First-principles data

H/Si(100)-(2×1) at one H per dimer atom, MoO2Cl2 adsorbed, 1.18 nm² supercell, gas pressure 10 Pa; transition-state theory on r2SCAN+rVV10 (remark: not checked against measurements; a lower, reacted state exists); log10 θ_mol,eq (fractional, non-reactive) at 250 °C: -9.2
clean Ru(0001), reaction TiI4 → TiI3* + I* at a full inhibitor layer of aniline (bound by aniline → C6H6N* + ½ H2; 1.9 per nm²), less one molecule per cell,, 1.57 nm² supercell, gas pressure 10 Pa; transition-state theory on rev-vdW-DF2//r2SCAN+rVV10 (remark: not checked against measurements; an unconfirmed saddle; other bonds change too; with estimated vibrations); lg(k_rev/s⁻¹), T = 400 °C: 12.1; log10 γ (γ = reaction probability per collision) at 400 °C: 0.0
amorphous MoO₃ surface bearing 4.1 OH groups per square nanometer, a model of the native oxide on Mo metal, H2 adsorbed on a full inhibitor layer of aniline (bound by aniline + OH* → C6H6N* + H2O; 2.7 per nm²), 1.46 nm² supercell; r2SCAN+rVV10 (remark: one patch of a glass that a learned potential made); supercell dipole moment change due to adsorption, positive when the positive end points to the vacuum: -0.02 e Å; ΔZPE for adsorption: 0.04 eV; adsorption entropy ΔS_ads at 250 °C and 1 bar, harmonic approximation: -60 J/(mol K)
bare Cu(100), reaction [C4H9S]* + Hf(NMe2)4 → NMe2* + [C4H9S]Hf(NMe2)3* (Hf(NMe2)4 = tetrakis(dimethylamido)hafnium) at a full inhibitor layer of butanethiol (bound by BuSH → C4H9S* + ½ H2; 5.9 per nm²), 1.01 nm² cell; optB88-vdW//r2SCAN+rVV10 (remark: not checked against measurements; a higher saddle may lie on the way; a surface atom is drawn up, over an unknown barrier; an inhibitor lifts off the surface, over an unknown barrier; from a constrained structure, not a true saddle; includes a rearrangement of the surface; the top may be a constrained point on the way into the layer); ΔETS (vs. separated reactants): 1.39 eV
non-crystalline Si₃N₄ with 4.3 surface NH₂ and 4.3 surface NH per square nanometer, reaction N-H* + Mn(EtCp)2 → N-Mn(EtCp)* + EtCpH (Mn(EtCp)2 = bis(ethylcyclopentadienyl)manganese), 1.16 nm² supercell; r2SCAN+rVV10 (remark: this method missed its lab check on barriers; its edge-sharing tetrahedra may be unusually reactive; one patch of a glass that a learned potential made; the gas's spin state is unsure; the slab has a lower form); ΔETS (vs. separated reactants): -0.52 eV
amorphous TiO2 with 4.1 OH per nm², carrying the product of O-H* + Mo(MeCp)(CO)2(NO) → O-Mo(CO)2(NO)* + MeCpH, reaction Mo(CO)2(NO)* + H2 → MoH(CO)2(NO)* + H* (with that H on an atom that held the fragment), 1.46 nm² supercell, gas pressure 10 Pa; transition-state theory on r2SCAN+rVV10 (remark: not checked against measurements; one patch of a glass that a learned potential made; the product can fall back, so it assumes a further step that takes 1 s; with estimated vibrations); log10 of the site-normalised net rate (s⁻¹) at 150 °C, parallel reactions not considered: -7.9; log10 of the site-normalised net rate (s⁻¹) at 250 °C, parallel reactions not considered: -8.4; log10 of the site-normalised net rate (s⁻¹) at 350 °C, parallel reactions not considered: -8.8; log10 of the site-normalised net rate (s⁻¹) at 450 °C, parallel reactions not considered: -9.0
Mo(110) + (2×1)-O(3-fold hollow) at θ = 1/2, (cyclopentadienyl)tris(dimethylamido)hafnium adsorbed, 1.12 nm² supercell; r2SCAN+rVV10 (remark: not checked against measurements; crowded by its periodic images); energy of molecular adsorption, with negative values meaning bound: -1.99 eV
clean CoSi₂(111) terminated by a Si-Co-Si trilayer, reaction C5H14NSi* → CH3* + C4H11NSi* at a full inhibitor layer of (dimethylamino)trimethylsilane (bound by SiMe3(NMe2) → SiC5H14N* + H*; 2.7 per nm²), 1.10 nm² supercell; transition-state theory on r2SCAN+rVV10 (remark: this method missed its lab check on layers' densities and losses; with estimated vibrations); Arrhenius activation energy of the forward reaction at 250 °C: 2.47 eV; forward Arrhenius parameter lg(A/s⁻¹) at 250 °C: 12.9; log10[k₊ (s⁻¹)] for the forward reaction at 250 °C: -10.9
amorphous HfO2 with 6.7 OH per nm², (cyclopentadienyl)indium adsorbed, 1.19 nm² cell, gas at 10 Pa; transition-state theory on rev-vdW-DF2//r2SCAN+rVV10 (remark: not checked against measurements; one patch of a glass that a learned potential made); log10 θ_mol,eq (fractional, non-reactive) at 250 °C: -5.8
hydroxylated h-La₂O₃(0001) with 10.0 OH nm⁻², reaction MoCl5 → MoCl4* + Cl*, 1.20 nm² supercell, gas pressure 10 Pa; transition-state theory on rev-vdW-DF2//r2SCAN+rVV10 (remark: this method missed its lab check on sticking probabilities; a higher saddle may lie on the way; a lower path may exist; includes a rearrangement of the surface; other bonds change too; the slab has a lower form; the surface has many forms, and lower ones may exist); Arrhenius activation energy Ea with the adsorbed state as initial state, T = 250 °C: 0.35 eV; log10(k/s⁻¹) from the adsorbed state at 250 °C: 10.0; log10 of the forward rate per site in s⁻¹ at 250 °C, ignoring the reverse reaction: 4.1
hydroxylated monoclinic ZrO2(-111), with 4.5 bridging OH per nm², reaction O-H* + Ru(C6H6)(chd) → O-Ru(C6H6)(chd·H)* (Ru(C6H6)(chd) = (benzene)(1,3-cyclohexadiene)ruthenium), 1.33 nm² cell; optB88-vdW//r2SCAN+rVV10 (remark: r2SCAN+rVV10 missed its lab check on barriers; a lower path may exist; the saddle may be that of another motion); barrier height measured from the adsorbed state: 1.06 eV; ΔETS (vs. separated reactants): 0.04 eV
Si₀.₅Ge₀.₅(100) with OH on each dimer's Si and H on its Ge, on alternate sides of the row, MoCl5 adsorbed, 1.22 nm² supercell; transition-state theory on r2SCAN+rVV10 (remark: not checked against measurements; one random arrangement of the alloy); Arrhenius activation energy Ea,des for desorption of the intact molecule, T = 250 °C: 1.56 eV; base-10 logarithm of the Arrhenius A factor for non-dissociative desorption in s⁻¹ at 250 °C: 17.3; decadic logarithm of the molecular desorption rate constant in s⁻¹ at 150 °C: -1.3; decadic logarithm of the molecular desorption rate constant in s⁻¹ at 250 °C: 2.3; decadic logarithm of the molecular desorption rate constant in s⁻¹ at 350 °C: 4.7; decadic logarithm of the molecular desorption rate constant in s⁻¹ at 450 °C: 6.4
bare NiSi(010) surface, indexed in Pnma with b as the shortest axis, reaction HfCp(NMe2)3 → Hf(NMe2)3* + C5H5* (with further changes of bonds; HfCp(NMe2)3 = (cyclopentadienyl)tris(dimethylamido)hafnium), 1.13 nm² supercell, gas pressure 10 Pa; transition-state theory on rev-vdW-DF2//r2SCAN+rVV10 (remark: this method missed its lab check on sticking probabilities; a lower path may exist; crowded by its periodic images; other bonds change too; the slab has a lower form; with estimated vibrations); log10(k/s⁻¹) from the adsorbed state at 250 °C: -2.4
clean (100) surface of TiN, reaction [C6H5N]H* + Y(MeCp)3 → [C6H5N]Y(MeCp)2* + MeCpH (Y(MeCp)3 = tris(methylcyclopentadienyl)yttrium) at a full inhibitor layer of aniline (bound by aniline → C6H6N* + ½ H2; 4.5 per nm²), less one molecule per cell,, 1.78 nm² supercell, gas pressure 10 Pa; transition-state theory on r2SCAN+rVV10 (remark: not checked against measurements; from a constrained structure, not a true saddle; the final products' energy is unknown; with estimated vibrations); log10 of the site-normalised net rate (s⁻¹) at 150 °C, parallel reactions not considered: -37.7; log10 of the site-normalised net rate (s⁻¹) at 250 °C, parallel reactions not considered: -31.0; log10 of the site-normalised net rate (s⁻¹) at 350 °C, parallel reactions not considered: -26.4
disordered RuO₂ adlayer on Ru(0001) with surface OH coverage of 3.8 per nm² (model of native RuOx on Ru), reaction O-H* + HfCp(OMe)3 → O-Hf(OMe)3* + CpH (HfCp(OMe)3 = (cyclopentadienyl)trimethoxohafnium), 1.57 nm² supercell; r2SCAN+rVV10 (remark: this method missed its lab check on barriers; includes a change of the surface's moments; includes a rearrangement of the surface; one patch of a glass that a learned potential made); barrier height measured from the adsorbed state: 1.55 eV
clean W(110), WOCl4 adsorbed on a full inhibitor layer of butanethiol (bound by BuSH → C4H9S* + ½ H2; 6.1 per nm²), less one molecule per cell,, 1.48 nm² supercell, gas pressure 10 Pa; transition-state theory on optB88-vdW//r2SCAN+rVV10 (remark: not checked against measurements; it binds more strongly between the inhibitors; the adsorbed precursor is ionized, so this holds only at about one per cell; the reference layer relaxed to a lower form; with estimated vibrations); log10 θ_mol,eq (fractional, non-reactive) at 400 °C: -0.7
amorphous SiO₂ surface bearing 4.1 OH groups per nm², reaction C4H7O2* + H2 → nPrCOOH + H* at a full inhibitor layer of butanoic acid (bound by nPrCOOH + OH* → C4H7O2* + H2O; 3.4 per nm²), 1.45 nm² supercell, gas pressure 10 Pa; transition-state theory on ωB97M-V//r2SCAN+rVV10 (remark: r2SCAN+rVV10 missed its lab check on layers' densities and losses; one patch of a glass that a learned potential made; the slab has a lower form); Arrhenius activation energy for desorption of the gaseous product at 250 °C: 0.84 eV; 250 °C desorption rate constant of the gaseous product, as log10(k/s⁻¹): 9.5
bare TiSi₂(001) in the C54 phase, reaction [C6H6N]* + MoCl5 → Cl* + [C6H6N]MoCl4 at a full inhibitor layer of aniline (bound by aniline → C6H6N* + H*; 4.5 per nm²), 1.57 nm² supercell, gas pressure 10 Pa; transition-state theory on r2SCAN+rVV10 (remark: not checked against measurements; from a constrained structure, not a true saddle; the adsorbed precursor is ionized, so this holds only at about one per cell; the slab has a lower form; with estimated vibrations); log10 of the site-normalised net rate (s⁻¹) at 250 °C, parallel reactions not considered: -10.5; log10 of the site-normalised net rate (s⁻¹) at 400 °C, parallel reactions not considered: -8.7; log10 of the site-normalised net rate (s⁻¹) at 550 °C, parallel reactions not considered: -7.5
amorphous Al₂O₃ surface bearing 7.2 OH groups per nm², reaction [C6H6N]* + WOCl4 → Cl* + [C6H6N]WOCl3 at a full inhibitor layer of aniline (bound by aniline + OH* → C6H6N* + H2O; 4.5 per nm²), less one molecule per cell,, 1.11 nm² supercell; r2SCAN+rVV10 (remark: not checked against measurements; from a constrained structure, not a true saddle; one patch of a glass that a learned potential made; the slab has a lower form); ΔETS (vs. separated reactants): 0.24 eV; barrier height measured from the adsorbed state: 0.99 eV
hydroxylated rutile SnO₂(110) carrying 4.7 terminal OH per nm² and 4.7 bridging OH per nm², reaction O-H* + Hf(NMe2)4 → O-Hf(NMe2)3* + HNMe2 (Hf(NMe2)4 = tetrakis(dimethylamido)hafnium), 1.29 nm² supercell, gas pressure 10 Pa; transition-state theory on HSE06-D3(BJ)//r2SCAN+rVV10 (remark: r2SCAN+rVV10 missed its lab check on sticking probabilities; a lower, reacted state exists; an upper limit; no saddle was found; sensitive to the slab's thickness); log10 γ (γ = reaction probability per collision) at 250 °C: 0.0
clean Pt(111), H2 adsorbed on a full inhibitor layer of pyridine (bound by pyridine → C5H4N* + ½ H2; 4.2 per nm²), 1.67 nm² supercell, gas pressure 10 Pa; transition-state theory on rev-vdW-DF2//r2SCAN+rVV10 (remark: r2SCAN+rVV10 missed its lab check on layers' densities and losses); log10 θ_mol,eq (fractional, non-reactive) at 250 °C: -7.8
H/Ge(100)-(2×1) at one H per dimer atom, reaction Ge-H* + B2H6 → Ge-B2H5* + H2, 1.28 nm² supercell, gas pressure 10 Pa; transition-state theory on ωB97M-V//r2SCAN+rVV10 (remark: r2SCAN+rVV10 missed its lab check on sticking probabilities; a higher saddle may lie on the way; other bonds change too; the saddle may be that of another motion); log10 of the site-normalised net rate (s⁻¹) at 150 °C, parallel reactions not considered: -13.1; log10 of the site-normalised net rate (s⁻¹) at 250 °C, parallel reactions not considered: -10.3; log10 of the site-normalised net rate (s⁻¹) at 350 °C, parallel reactions not considered: -8.3; log10 of the site-normalised net rate (s⁻¹) at 450 °C, parallel reactions not considered: -6.9
amorphous Ta2O5 with 4.7 OH per nm², carrying the product of O-H* + Ru(EtCp)(NC4H4) → O-Ru(EtCp)* + pyrrole, reaction Ru(EtCp)* + H2 → RuH* + EtCpH, 1.27 nm² cell, gas at 10 Pa; transition-state theory on rev-vdW-DF2//r2SCAN+rVV10 (remark: not checked against measurements; a lower path may exist; one patch of a glass that a learned potential made; the product can fall back, so it assumes a further step that takes 1 s; the slab has a lower form); log10 of the site-normalised net rate (s⁻¹) at 150 °C, parallel reactions not considered: -11.8; log10 of the site-normalised net rate (s⁻¹) at 250 °C, parallel reactions not considered: -11.1; log10 of the site-normalised net rate (s⁻¹) at 350 °C, parallel reactions not considered: -8.2; log10 of the site-normalised net rate (s⁻¹) at 450 °C, parallel reactions not considered: -6.0
clean (110) surface of NiAl, reaction [C4H9S]* + Hf(NMe2)4 → NMe2* + [C4H9S]Hf(NMe2)3 (Hf(NMe2)4 = tetrakis(dimethylamido)hafnium) at a full inhibitor layer of butanethiol (bound by BuSH → C4H9S* + ½ H2; 6.5 per nm²), less one molecule per cell,, 0.92 nm² supercell; rev-vdW-DF2//r2SCAN+rVV10 (remark: not checked against measurements; a lower path may exist; a surface atom is drawn up, over an unknown barrier; an inhibitor lifts off the surface, over an unknown barrier; from a constrained structure, not a true saddle; the reference layer relaxed to a lower form); ΔETS (vs. separated reactants): 2.23 eV; barrier height measured from the adsorbed state: 2.97 eV